Simulation summary

crystal & symmetry & theory & remark & hole mass (harmonic mean over directions) [m_e] \\
\hline
Pb4Sn2Te5Se & C2/m & mBJ & - & 0.125 \\
CuGa$_{2}$AsSe$_{2}$ & Cmc2$_{1}$, #36 & vdW-DF & doubtful: the gap is so narrow that the bands may be inverted & 1.551 \\